According to r2SCAN+rVV10, strontium triarsenide (SrAs$_3$) in No. 12 has a single-axis rms displacement u$_{rms}$ (Sr, 298 K) of 0.108 angstrom and a single-axis rms displacement u$_{rms}$ (As, 298 K) of 0.101 angstrom.

At the PBEsol+SOC level, HfZrC$_2$ in No. 166 shows a maximum phonon energy of 84 meV.